DFT results

## ordered BeTe0.25Se0.75 (R3m)
DFT-HSE06 results
computed electronic band gap: 2.57 eV

## Mg-doped Al (dilute limit, +0.4 GPa, 205 °C)
VASP (PBE) results
remark: positive pressure is hydrostatic tension
exchange barrier: 0.423 eV
solute relaxation volume: 5.06 Å^3
frequency prefactor: 5.24 THz
log10 impurity diffusivity [cm^2/s]: -13.98

## NiPd2As2 (Ibam)
DFT-r2SCAN results
crystallographic density D_x: 9.11 g/cm^3
signed distance to the hull of all other phases (positive above): -36 meV/atom
cohesive energy (E_coh): 4.10 eV atom⁻¹
D(E_F): 0.39 per eV per atom

## Cu5Ga (Pmmn), (010) surface
RPBE results
remark: relaxed again to a volume 8% larger than its try's
RPBE adsorption energy of H: -0.10 eV
E_ads of CH3 (RPBE): 0.88 eV
RPBE adsorption energy of H relative to that of CH3: -0.98 eV